Computed values

| Formula | Symmetry | Case | Method | Remark | Result |
|---|---|---|---|---|---|
| In2Al5P4As3 | R3m | neutral As vacancy (site 1 of 3), 42-atom cell | DFT-HSE06 | doubtful | net spin magnetization integrated over the cell 1 μ_B |
| Hf4ZrC2N3 | C2/m | - | optB88-vdW | doubtful: it includes the strain energy of another functional's geometry | heat of formation -1.79 eV per atom |